DFT results

Pt(MeCp)Me3 adsorbed on fluorinated monoclinic HfO2(-111), with 18.3 F per nm², coverage 0.76 per nm², intact by r2SCAN+rVV10 (remark: the surface is metastable, as it has a lower form; a bond of the surface opens) -> shortest bond length between an H atom of the adsorbate and an Hf atom of the surface 2.52 Å, largest Pt-C bond length change upon adsorption -0.056 Å, largest C-H bond length change upon adsorption 0.014 Å, largest Δd(C-C) on adsorption 0.010 Å